DFT results

amorphous indium zinc oxide with an atomic In:Zn ratio of 5:1, O atom (bonded to 4 In; 2.99 Å from the defect) at interstitial H (charge -1; as H on metal; nearest metals In at 1.9 Å, In at 2.0 Å, In at 2.9 Å, Zn at 3.1 Å and Zn at 3.4 Å) | HSE06 on r2SCAN geometries (remark: such values missed their lab check; a learned potential made the glass; usually not the lowest form at this charge) | quadrupole coupling C_Q of ¹⁷O -2.31 MHz
amorphous In-Ga-Zn-O (In:Ga:Zn = 3:1:1), O atom (bonded to 1 In and 2 Ga; 3.92 Å from the defect) at an O vacancy (charge +2; the missing O was bonded to 2 In and 1 Ga; nearest metals Ga at 2.1 Å, In at 2.2 Å, In at 2.3 Å, In at 3.2 Å and Zn at 3.3 Å) | HSE06 on r2SCAN geometries (remark: such values missed their lab check; a learned potential made the glass; includes a lasting rearrangement of the glass) | quadrupole coupling C_Q of ¹⁷O 4.85 MHz
amorphous In-Ga-Zn-O (In:Ga:Zn = 3:2:1), O atom (bonded to 1 In, 1 Ga and 2 Zn; 3.29 Å from the defect) at an O vacancy holding one H (charge +1; as H on metal; the missing O was bonded to 2 In, 1 Ga and 1 Zn; nearest metals Ga at 1.9 Å, Zn at 2.1 Å, In at 2.3 Å, In at 2.7 Å and In at 3.2 Å) | LAK on r2SCAN geometries (remark: such values missed their lab check; a learned potential made the glass) | quadrupole coupling C_Q of ¹⁷O 2.02 MHz
amorphous indium zinc oxide with an atomic In:Zn ratio of 2:1, O atom (bonded to 2 In and 2 Zn; 2.90 Å from the defect) at an O vacancy holding two H (charge 0; as two H on metals; the missing O was bonded to 2 In and 2 Zn; nearest metals Zn at 2.1 Å, In at 2.3 Å, In at 2.5 Å, In at 3.0 Å and Zn at 3.3 Å) | HSE06 on r2SCAN geometries (remark: such values missed their lab check; a learned potential made the glass; includes a lasting rearrangement of the glass; the sign means little, as η is near 1) | quadrupole coupling C_Q of ¹⁷O 1.43 MHz
amorphous indium gallium oxide with an atomic In:Ga ratio of 2:1, O atom (bonded to 4 In at 2.08 to 2.47 Å), pristine, quenched model 8 | r2SCAN with semicore states (remark: such values missed their lab check; a learned potential made the glass) | quadrupole coupling C_Q of ¹⁷O -1.71 MHz
amorphous indium zinc oxide with an atomic In:Zn ratio of 1:2, O atom (bonded to 2 In and 2 Zn; 2.97 Å from the defect) at an O vacancy (charge 0; the missing O was bonded to 2 In and 2 Zn; nearest metals Zn at 1.7 Å, In at 2.1 Å, In at 2.1 Å, Zn at 2.7 Å and Zn at 3.3 Å) | LAK on r2SCAN geometries (remark: such values missed their lab check; a learned potential made the glass; it may ionize in a larger cell) | quadrupole coupling C_Q of ¹⁷O 2.26 MHz
amorphous In-Ga-Zn-O (In:Ga:Zn = 1:2:1), O atom (bonded to 1 Ga and 2 Zn at 1.82 to 1.96 Å), pristine, quenched model 6 | LAK on r2SCAN geometries (remark: such values missed their lab check; a learned potential made the glass) | quadrupole coupling C_Q of ¹⁷O 4.29 MHz
amorphous gallium zinc oxide with an atomic Ga:Zn ratio of 1:1, O atom (bonded to 2 Ga and 1 Zn; 3.42 Å from the defect) at an O vacancy holding one H (charge -1; as H on metal; the missing O was bonded to 1 Ga and 2 Zn; nearest metals Zn at 1.5 Å, Zn at 2.1 Å, Ga at 2.7 Å, Ga at 2.9 Å and Ga at 3.4 Å) | LAK on r2SCAN geometries (remark: such values missed their lab check; a learned potential made the glass; metals trap two of the electrons) | quadrupole coupling C_Q of ¹⁷O 4.52 MHz
amorphous In-Ga-Zn-O (In:Ga:Zn = 1:4:1), O atom (bonded to 2 Ga; 2.99 Å from the defect) at an O vacancy holding one H (charge -1; as H on metal; the missing O was bonded to 2 Ga and 1 Zn; nearest metals Ga at 1.3 Å, Ga at 1.7 Å, Zn at 2.1 Å, Ga at 3.0 Å and Ga at 3.5 Å) | LAK on r2SCAN geometries (remark: such values missed their lab check; a learned potential made the glass; metals trap two of the electrons, and in HSE06 such forms are almost never as stable as charge +1) | quadrupole coupling C_Q of ¹⁷O -4.69 MHz
amorphous In-Ga-Zn-O (In:Ga:Zn = 2:3:1), O atom (bonded to 2 In and 1 Ga; 3.34 Å from the defect) at an O vacancy (charge 0; the missing O was bonded to 1 In and 2 Ga; nearest metals Ga at 1.6 Å, Ga at 1.6 Å, In at 2.3 Å, Ga at 3.5 Å and Ga at 3.8 Å) | r²SCAN (remark: such values missed their lab check; a learned potential made the glass) | quadrupole coupling C_Q of ¹⁷O -3.36 MHz | field-gradient asymmetry η 0.52
amorphous In-Ga-Zn-O (In:Ga:Zn = 5:1:6), O atom (bonded to 2 In and 2 Zn; 3.77 Å from the defect) at interstitial H (charge -1; as a hydroxyl; nearest metals Zn at 2.3 Å, Zn at 2.4 Å, Zn at 2.5 Å, In at 2.9 Å and Zn at 2.9 Å) | LAK on r2SCAN geometries (remark: such values missed their lab check; a learned potential made the glass; it may ionize in a larger cell; metals trap two of the electrons, and in HSE06 such forms are almost never as stable as charge +1; includes a lasting rearrangement of the glass) | quadrupole coupling C_Q of ¹⁷O 3.52 MHz
amorphous Ga-Zn oxide (Ga:Zn = 1:2), O atom (bonded to 2 Ga and 2 Zn at 1.86 to 2.45 Å), defect-free, quenched sample 4 | LAK on r2SCAN geometries (remark: such values missed their lab check; a learned potential made the glass) | quadrupole coupling C_Q of ¹⁷O -3.45 MHz
amorphous indium gallium oxide with an atomic In:Ga ratio of 1:2, O atom (bonded to 3 In and 1 Ga; 3.99 Å from the defect) at interstitial H (charge -1; as a hydroxyl; nearest metals In at 2.5 Å, In at 2.5 Å, Ga at 2.5 Å, Ga at 2.6 Å and In at 2.6 Å) | r²SCAN (remark: such values missed their lab check; a learned potential made the glass; metals trap two of the electrons, and in HSE06 such forms are almost never as stable as charge +1) | quadrupole coupling C_Q of ¹⁷O 1.63 MHz | field-gradient asymmetry η 0.70
amorphous In-Ga-Zn-O (In:Ga:Zn = 1:1:4), O atom (bonded to 1 Ga and 3 Zn; to 1 Ga and 2 Zn without the defect; 2.63 Å from the defect) at interstitial H (charge -1; as H on metal; nearest metals Zn at 1.6 Å, Zn at 1.7 Å, Ga at 3.0 Å, Ga at 3.1 Å and Zn at 3.6 Å) | r²SCAN (remark: such values missed their lab check; a learned potential made the glass; usually not the lowest form at this charge) | quadrupole coupling C_Q of ¹⁷O -2.59 MHz | field-gradient asymmetry η 0.80
amorphous In-Ga-Zn-O (In:Ga:Zn = 2:1:3), O atom (of a hydroxyl; neighbours Zn at 2.05 Å (which has 4 O), Zn at 2.13 Å (4 O), In at 2.29 Å (6 O); H at 0.967 Å; 0.97 Å from the defect) at interstitial H (charge -1; as a hydroxyl; nearest metals Zn at 2.5 Å, Zn at 2.6 Å, In at 2.8 Å, Ga at 3.0 Å and In at 3.2 Å) | LAK on r2SCAN geometries (remark: such values missed their lab check; a learned potential made the glass; it may ionize in a larger cell; metals trap two of the electrons, and in HSE06 such forms are almost never as stable as charge +1; includes a lasting rearrangement of the glass) | quadrupole coupling C_Q of ¹⁷O -6.96 MHz | field-gradient asymmetry η 0.23
amorphous indium gallium oxide with an atomic In:Ga ratio of 1:1, O atom (bonded to 1 In and 2 Ga; 2.92 Å from the defect) at interstitial H (charge +1; as a hydroxyl; nearest metals In at 2.5 Å, In at 2.6 Å, In at 2.7 Å, Ga at 2.8 Å and Ga at 2.8 Å) | HSE06 on r2SCAN geometries (remark: such values missed their lab check; a learned potential made the glass; includes a lasting rearrangement of the glass) | quadrupole coupling C_Q of ¹⁷O 6.33 MHz
In2O3 in the amorphous state, O atom (bonded to 4 In; 3.13 Å from the defect) at an O vacancy holding one H (charge +1; as H on metal; the missing O was bonded to 4 In; nearest metals In at 2.0 Å, In at 2.3 Å, In at 2.4 Å, In at 2.8 Å and In at 4.0 Å) | HSE06 on r2SCAN geometries (remark: such values missed their lab check; a learned potential made the glass) | quadrupole coupling C_Q of ¹⁷O 3.70 MHz
low-density a-InGaZnO4 model with ρ = 4.75 g·cm⁻³, O atom (bonded to 1 In, 1 Ga and 1 Zn; 2.97 Å from the defect) at an O vacancy (charge +2; the missing O was bonded to 1 In, 1 Ga and 2 Zn; nearest metals Zn at 1.9 Å, Ga at 2.2 Å, In at 2.6 Å, Zn at 2.7 Å and Zn at 3.0 Å) | LAK on r2SCAN geometries (remark: such values missed their lab check; a learned potential made the glass; includes a lasting rearrangement of the glass) | quadrupole coupling C_Q of ¹⁷O 4.72 MHz
amorphous indium zinc oxide with an atomic In:Zn ratio of 1:3, O atom (bonded to 4 Zn; 3.18 Å from the defect) at an O vacancy (charge +2; the missing O was bonded to 1 In and 2 Zn; nearest metals Zn at 2.2 Å, In at 2.2 Å, Zn at 2.2 Å, Zn at 2.5 Å and Zn at 2.8 Å) | r²SCAN (remark: such values missed their lab check; a learned potential made the glass) | quadrupole coupling C_Q of ¹⁷O -1.52 MHz | field-gradient asymmetry η 0.52
amorphous indium gallium oxide with an atomic In:Ga ratio of 3:1, O atom (bonded to 2 In and 1 Ga; 3.49 Å from the defect) at interstitial H (charge -1; as a hydroxyl; nearest metals In at 2.3 Å, In at 2.4 Å, In at 2.7 Å, In at 2.9 Å and In at 2.9 Å) | HSE06 on r2SCAN geometries (remark: such values missed their lab check; a learned potential made the glass; metals trap two of the electrons, and in HSE06 such forms are almost never as stable as charge +1) | quadrupole coupling C_Q of ¹⁷O 5.96 MHz
amorphous gallium zinc oxide with an atomic Ga:Zn ratio of 1:5, O atom (bonded to 1 Ga and 2 Zn; 3.04 Å from the defect) at an O vacancy (charge +2; the missing O was bonded to 1 Ga and 3 Zn; nearest metals Zn at 2.3 Å, Zn at 2.4 Å, Zn at 2.5 Å, Ga at 3.1 Å and Zn at 3.4 Å) | LAK on r2SCAN geometries (remark: such values missed their lab check; a learned potential made the glass; includes a lasting rearrangement of the glass) | quadrupole coupling C_Q of ¹⁷O -4.66 MHz
amorphous In-Ga-Zn-O (In:Ga:Zn = 1:3:6), O atom (of a hydroxyl; neighbours Zn at 2.02 Å (which has 4 O), Ga at 2.10 Å (5 O), Zn at 2.28 Å (3 O); H at 0.967 Å; 0.97 Å from the defect) at interstitial H (charge -1; as a hydroxyl; nearest metals Zn at 2.3 Å, Zn at 2.5 Å, Ga at 2.6 Å, Ga at 2.6 Å and Zn at 2.7 Å) | r²SCAN (remark: such values missed their lab check; a learned potential made the glass; it may ionize in a larger cell; metals trap two of the electrons, and in HSE06 such forms are almost never as stable as charge +1) | quadrupole coupling C_Q of ¹⁷O -6.29 MHz | field-gradient asymmetry η 0.18
amorphous In-Ga-Zn-O (In:Ga:Zn = 10:1:1), O atom (bonded to 3 In and 1 Zn; 2.99 Å from the defect) at an O vacancy with one H 2.7 Å away (charge -1; as H on metal; the missing O was bonded to 3 In; the metals nearest to the vacant site are Ga at 1.6 Å, In at 2.1 Å, In at 2.1 Å, In at 2.2 Å and In at 3.9 Å) | r²SCAN (remark: such values missed their lab check; a learned potential made the glass; it may ionize in a larger cell; metals trap two of the electrons, and in HSE06 such forms are almost never as stable as charge +1) | quadrupole coupling C_Q of ¹⁷O -1.92 MHz | field-gradient asymmetry η 0.75
amorphous In-Ga-Zn-O (In:Ga:Zn = 4:1:1), O atom (bonded to 3 In and 1 Ga; 2.73 Å from the defect) at an O vacancy holding one H (charge -1; as H on metal; the missing O was bonded to 2 In, 1 Ga and 1 Zn; nearest metals Zn at 2.0 Å, In at 2.2 Å, In at 2.3 Å, Ga at 2.5 Å and Ga at 3.3 Å) | LAK on r2SCAN geometries (remark: such values missed their lab check; a learned potential made the glass; it may ionize in a larger cell; metals trap two of the electrons, and in HSE06 such forms are almost never as stable as charge +1) | quadrupole coupling C_Q of ¹⁷O 2.41 MHz
amorphous gallium zinc oxide with an atomic Ga:Zn ratio of 2:1, O atom (bonded to 2 Ga and 1 Zn; 3.40 Å from the defect) at interstitial H (charge -1; as a hydroxyl; nearest metals Ga at 2.5 Å, Zn at 2.5 Å, Zn at 2.5 Å, Zn at 2.6 Å and Ga at 2.7 Å) | LAK on r2SCAN geometries (remark: such values missed their lab check; a learned potential made the glass; metals trap two of the electrons; includes a lasting rearrangement of the glass) | quadrupole coupling C_Q of ¹⁷O 4.97 MHz
amorphous In-Ga-Zn-O (In:Ga:Zn = 1:1:2), O atom (bonded to 1 Ga and 3 Zn; 3.78 Å from the defect) at interstitial H (charge -1; as a hydroxyl; nearest metals Zn at 2.5 Å, Zn at 2.5 Å, Zn at 2.7 Å, Ga at 2.8 Å and In at 3.1 Å) | LAK on r2SCAN geometries (remark: such values missed their lab check; a learned potential made the glass; it may ionize in a larger cell; metals trap two of the electrons, and in HSE06 such forms are almost never as stable as charge +1; includes a lasting rearrangement of the glass) | quadrupole coupling C_Q of ¹⁷O -3.18 MHz
amorphous In-Ga-Zn-O (In:Ga:Zn = 2:1:2), O atom (bonded to 3 In and 1 Zn; 2.88 Å from the defect) at an O vacancy holding one H (charge -1; as H on metal; the missing O was bonded to 3 In and 1 Ga; nearest metals Ga at 1.8 Å, In at 2.2 Å, In at 2.4 Å, In at 2.5 Å and Ga at 3.4 Å) | HSE06 on r2SCAN geometries (remark: such values missed their lab check; a learned potential made the glass; it may ionize in a larger cell; metals trap two of the electrons, and in HSE06 such forms are almost never as stable as charge +1) | quadrupole coupling C_Q of ¹⁷O 3.40 MHz
amorphous In-Zn oxide (In:Zn = 1:5), O atom (bonded to 2 In and 2 Zn; 3.48 Å from the defect) at interstitial H (charge -1; as a hydroxyl; nearest metals Zn at 2.0 Å, Zn at 2.3 Å, Zn at 2.5 Å, Zn at 2.5 Å and Zn at 2.8 Å) | LAK on r2SCAN geometries (remark: such values missed their lab check; a learned potential made the glass; it may ionize in a larger cell; metals trap two of the electrons, and in HSE06 such forms are almost never as stable as charge +1) | quadrupole coupling C_Q of ¹⁷O -1.52 MHz
amorphous In-Ga oxide (In:Ga = 1:5), O atom (bonded to 1 In and 2 Ga; 3.34 Å from the defect) at an O vacancy holding two H (charge +2; as one H on metal and a hydroxyl; the missing O was bonded to 3 Ga; nearest metals Ga at 1.9 Å, Ga at 2.2 Å, Ga at 2.3 Å, In at 3.5 Å and Ga at 3.7 Å) | r²SCAN (remark: such values missed their lab check; a learned potential made the glass) | quadrupole coupling C_Q of ¹⁷O 3.74 MHz | field-gradient asymmetry η 0.07
amorphous gallium zinc oxide with an atomic Ga:Zn ratio of 5:1, O atom (bonded to 2 Ga; to 3 Ga without the defect; 2.40 Å from the defect) at an O vacancy holding one H (charge -1; as H on metal; the missing O was bonded to 3 Ga; nearest metals Ga at 1.8 Å, Ga at 1.8 Å, Ga at 2.5 Å, Ga at 3.4 Å and Ga at 3.7 Å) | LAK on r2SCAN geometries (remark: such values missed their lab check; a learned potential made the glass; metals trap two of the electrons) | quadrupole coupling C_Q of ¹⁷O -5.25 MHz